With TASK on r2SCAN+rVV10 geometries, we obtain for (0001)-oriented wurtzite Al₀.₆₇Sc₀.₃₃N between shorted (111)-oriented aluminum electrodes (6 cation layers thick, ordered alloy with minority cations in zigzag chains, fcc Al strained to match the film, abrupt interfaces, single domain) (remark: the same calculation in r2SCAN+rVV10 missed its lab check; the film is so thin that its interfaces distort its middle; an electrode reconstructed; includes any change in the interface's bonding) a change in electron Schottky barrier height on polarization reversal (P away from minus toward the electrode) of -0.24 eV.
Calculations on a short-circuited VN(111)/HfO₂(001)/VN(111) capacitor with a polar Pca2_1 film and N-terminated electrodes (t_FE = 8 cation layers, B1-VN strained to the FE lattice, abrupt monodomain model, P vs. cubic fluorite) with r2SCAN+rVV10 (remark: this method missed its lab check; an electrode reconstructed; includes any change in the interface's bonding) yield a change in electron Schottky barrier height on polarization reversal (P away from minus toward the electrode) of -1.57 eV, a Φ_n(P away from electrode) − Φ_n(P toward electrode), scaled to a thick film of -1.13 eV and a λ_eff of -0.091 Å.
Calculations on a shorted capacitor of wurtzite GaN (0001) between Ta-ended TaC(111) electrodes (8 cation planes thick, rock-salt TaC strained to fit the film, single domain) with RPBE on r2SCAN+rVV10 geometries (remark: the same calculation in r2SCAN+rVV10 missed its lab check; an interface reacted; a band edge is near the Fermi level in r2SCAN+rVV10, so carriers may spill into the film; includes any change in the interface's bonding) yield a change in electron Schottky barrier height on polarization reversal (P away from minus toward the electrode) of 0.34 eV.
Calculations on a shorted metal-insulator-metal capacitor with WSi₂(110) electrodes and a wurtzite GaN(0001) dielectric (8 cation planes thick, tetragonal WSi2 strained to fit the film, abrupt single-domain model) with PBEsol with a finer k-mesh on r2SCAN+rVV10 geometries (remark: the same calculation in r2SCAN+rVV10 missed its lab check; the electrode is strained by up to 6.1%; an electrode reconstructed; a band edge may be pinned at the Fermi level; includes any change in the interface's bonding) yield a change in electron Schottky barrier height on polarization reversal (P away from minus toward the electrode) of -0.82 eV.
With r2SCAN+rVV10, we obtain for a short-circuited Ru(0001)/wurtzite ZnO(0001)/Ru(0001) capacitor (8 cation planes thick, hcp Ru strained to fit the film, abrupt single-domain model) (remark: this method missed its lab check; carriers spilled into the film in r2SCAN+rVV10, so barriers and fields reflect a pinned band edge, not the interface; includes any change in the interface's bonding) a change in electron Schottky barrier height on polarization reversal (P away from minus toward the electrode) of -1.07 eV, a Φ_n(P away from electrode) − Φ_n(P toward electrode), scaled to a thick film of -1.01 eV and a λ_eff of -0.052 Å.
Calculations on a shorted MFM stack of RuAl(110)/o-Hf₀.₅Zr₀.₅O₂(001) (Pca21)/RuAl(110) (film thickness 6 cation planes, chemically ordered alloy, CsCl-structured RuAl strained in-plane to match the film, atomically sharp interfaces, single-domain state, P measured from cubic fluorite) with spin-polarized r2SCAN+rVV10 on geometries relaxed without spin (remark: the same calculation in r2SCAN+rVV10 missed its lab check; the film is so thin that its interfaces distort its middle; includes any change in the interface's bonding) yield a change in electron Schottky barrier height on polarization reversal (P away from minus toward the electrode) of 0.10 eV.
With RPBE on r2SCAN+rVV10 geometries, we obtain for (001)-oriented polar orthorhombic Hf₀.₅Zr₀.₅O₂ (space group Pca2_1) between short-circuited (110)-oriented molybdenum electrodes (8 cation planes thick, ordered alloy, bcc Mo strained to fit the film, abrupt single-domain model, polarization counted from cubic fluorite, with 1/2 H added for each outermost cation at its top interface, at the bottom electrode) (remark: the same calculation in r2SCAN+rVV10 missed its lab check; includes any change in the interface's bonding) a change in electron Schottky barrier height on polarization reversal (P away from minus toward the electrode) of 0.28 eV.
Calculations on a shorted MFM stack of WSi₂(110)/o-ZrO₂(001) (Pca21)/WSi₂(110) (8 cation planes thick, tetragonal WSi2 strained to fit the film, abrupt single-domain model, polarization counted from cubic fluorite) with PBEsol on r2SCAN+rVV10 geometries (remark: the same calculation in r2SCAN+rVV10 missed its lab check; the electrode is strained by up to 7.2%; includes any change in the interface's bonding) yield a change in electron Schottky barrier height on polarization reversal (P away from minus toward the electrode) of -0.62 eV.
Calculations on a zero-bias junction of w-Al₀.₆₇Sc₀.₃₃N(0001) with Al-terminated RuAl(001) on both sides (8 cation layers thick, ordered alloy with zigzag minority-cation chains, CsCl-type RuAl strained to match the film, abrupt interfaces, single domain) with PBEsol on r2SCAN+rVV10 geometries (remark: the same calculation in r2SCAN+rVV10 missed its lab check; the electrode is strained by up to 5.5%; includes any change in the interface's bonding) yield a change in electron Schottky barrier height on polarization reversal (P away from minus toward the electrode) of -0.07 eV.
With PBEsol with a finer k-mesh on r2SCAN+rVV10 geometries, we obtain for a metal–ferroelectric–metal stack (P4mm BaTiO₃ (001) film, NiAl (001) electrodes with Ni termination, short-circuited) (17-cation-layer film, BaO termination, CsCl-structured NiAl strained to the film lattice, abrupt monodomain model) (remark: the same calculation in r2SCAN+rVV10 missed its lab check; includes any change in the interface's bonding) a change in electron Schottky barrier height on polarization reversal (P away from minus toward the electrode) of 0.19 eV.
With spin-polarized r2SCAN+rVV10 on geometries relaxed without spin, we obtain for a SrRuO₃/t-BaTiO₃ (P4mm)/SrRuO₃ (001) junction with SrO-terminated electrodes at zero bias (short circuit) (17 cation planes thick, ending in TiO2, cubic perovskite SrRuO3 strained to fit the film, abrupt single-domain model, with Zr in place of all the outermost cations at its top interface, at the bottom electrode) (remark: the same calculation in r2SCAN+rVV10 missed its lab check; a band edge is near the Fermi level in r2SCAN+rVV10, so carriers may spill into the film; includes any change in the interface's bonding) a change in electron Schottky barrier height on polarization reversal (P away from minus toward the electrode) of 0.97 eV.
With TASK on r2SCAN+rVV10 geometries, we obtain for a shorted capacitor of polar (Pca21) Hf0.5Zr0.5O2 (001) between W(110) electrodes (8 cation planes thick, ordered alloy, bcc W strained to fit the film, abrupt single-domain model, polarization counted from cubic fluorite, with Nb in place of all the outermost cations and 1/2 O added for each outermost cation at its top interface, at the bottom electrode) (remark: the same calculation in r2SCAN+rVV10 missed its lab check; includes any change in the interface's bonding) a change in electron Schottky barrier height on polarization reversal (P away from minus toward the electrode) of -0.42 eV.